Simulation summary

* *CH3CH2CH → *CH3CH2C + *H on Ni2Al3(10-11) (Al-terminated): RPBE//rev-vdW-DF2 (remark: not checked against measurements) reaction energy (each species adsorbed separately) -0.22 eV